Compound & Symmetry & System & Theory & Remark & Result \\
\hline
Pd-Ni compound PdNi$_3$ & No. 166 & - & r²SCAN & - & DOS within ~0.2 eV of E$_F$ 1.174 states/eV per atom; mean Fermi speed 3.144 10⁵ m/s; spin polarisation in the vicinity of the Fermi level -73.19 %; maximum local spin moment 0.867 μ_B \\
chromium zirconium sulfide (Cr$_2$ZrS$_4$) & No. 12 & (001) face, t$_{film}$ = 10.8 Å & LDA & - & DOS within ~0.2 eV of E$_F$ 0.540 states/eV per atom; spin polarisation in the vicinity of the Fermi level 34.48 %; maximum local spin moment 2.923 μ_B \\
zirconium tantalum niobium nitride (ZrTa$_2$NbN$_4$) & No. 187 & (11-20) face, t$_{film}$ = 4.5 Å & PBEsol & - & DOS within ~0.2 eV of E$_F$ 0.769 states/eV per atom \\
Au-Cu-In compound AuCuIn & No. 139 & (001) face, t$_{film}$ = 20.4 Å & r2SCAN+SOC & doubtful & DOS within ~0.2 eV of E$_F$ 0.331 states/eV per atom \\
U-Pd-Ga compound UPdGa & No. 189 & (10-10) face, t$_{film}$ = 5.9 Å & PBEsol & - & DOS within ~0.2 eV of E$_F$ 2.478 states/eV per atom; spin polarisation in the vicinity of the Fermi level 75.49 %; maximum local spin moment 2.364 μ_B \\
(100)-oriented MnCaAsH surface & No. 129 & t$_{film}$ = 3.8 Å & mBEEF & - & DOS within ~0.2 eV of E$_F$ 0.249 states/eV per atom; spin polarisation in the vicinity of the Fermi level 46.12 %; maximum local spin moment 3.445 μ_B \\
CaBi2F8 & - & (100) film, about 8 Å thick (on the ordered crystal's own axes), with Br for the outermost F & LDA & - & DOS within ~0.2 eV of E$_F$ 0.284 states/eV per atom \\
Sc-Pd-In compound ScPd$_2$In$_7$ & No. 139 & (100) face, t$_{film}$ = 6.8 Å & HSE06 & - & DOS within ~0.2 eV of E$_F$ 0.498 states/eV per atom \\